Calculated properties

## MgCdZn<sub>4</sub>S<sub>2</sub>Se<sub>4</sub> (P1)
SevenNet-l3i5 (machine-learned potential) results
transverse acoustic velocity v<sub>T</sub> in polycrystalline form: 2.068 km s⁻¹
Debye temperature derived from elastic moduli: 240.2 K

## Zr<sub>5</sub>NbB<sub>3</sub>C<sub>2</sub> (C2/m)
MACE-MPA-0 (machine-learned potential) results
transverse acoustic velocity v<sub>T</sub> in polycrystalline form: 4.189 km s⁻¹
Debye temperature derived from elastic moduli: 564.1 K

## Ca6SeTe2S3 (C2)
SOGGA11 results
transverse acoustic velocity v<sub>T</sub> in polycrystalline form: 2.878 km s⁻¹
Debye temperature derived from elastic moduli: 315.4 K

## Cd4MgZn3O8 (P1)
MACE-MPA-0 (machine-learned potential) results
transverse acoustic velocity v<sub>T</sub> in polycrystalline form: 2.216 km s⁻¹
Debye temperature derived from elastic moduli: 305.5 K

## La<sub>2</sub>PTe (Pmmn)
HSE06 hybrid DFT results
transverse acoustic velocity v<sub>T</sub> in polycrystalline form: 2.516 km s⁻¹
Debye temperature derived from elastic moduli: 266.2 K

## TaNb<sub>3</sub>Ni<sub>12</sub> (Immm)
MACE-MPA-0 (machine-learned potential) results
transverse acoustic velocity v<sub>T</sub> in polycrystalline form: 3.280 km s⁻¹
Debye temperature derived from elastic moduli: 469.5 K

## Cu<sub>2</sub>HgSiSeSTe<sub>2</sub> (Cm)
PET-MAD-S 1.6 (machine-learned potential) results
transverse acoustic velocity v<sub>T</sub> in polycrystalline form: 1.688 km s⁻¹
Debye temperature derived from elastic moduli: 194.3 K

## YLuAu<sub>6</sub> (Pmm2)
PET-OMat-S (machine-learned potential) results
transverse acoustic velocity v<sub>T</sub> in polycrystalline form: 1.409 km s⁻¹
Debye temperature derived from elastic moduli: 175.0 K